Computed values

r2SCAN gives Hf4N4Ti (space group I4/m, No. 87) a Ti NQCC (absolute value) of 2.79 MHz, a highest-frequency Ti NQR line of 0.598 MHz, a principal EFG component V_zz at the N site of -0.59 ×10²¹ V/m², a N-site field-gradient asymmetry parameter of 0.25, a N NQCC (absolute value) of 0.290 MHz and a highest-frequency N NQR line of 0.236 MHz.
r2SCAN+rVV10 shifted to the HSE06 gap gives Cl2Se2 (space group P2_1/c, No. 14) a refractive index extrapolated to infinite wavelength of 2.16, a high-frequency dielectric constant of 4.65, a real refractive index (589 nm) of 2.29, a long-wavelength birefringence of 0.390, a Δn at 589 nm of 0.494 and an Abbe number V_d of 10.
r2SCAN gives Ru2Sb3P (space group Pm) a d_NN(Ru–P) of 2.39 angstrom and a d_NN(Ru–Sb) of 2.60 angstrom.
r2SCAN gives LuMnSi (space group Pnma, No. 62) a Lu 5d PDOS at E_F (states/eV/Lu atom) of 0.84, a Lu 4f PDOS at E_F (states/eV/Lu atom) of 0.004, a Mn 3d PDOS at E_F (states/eV/Mn atom) of 0.82 and a Si 3p PDOS at E_F (states/eV/Si atom) of 0.15.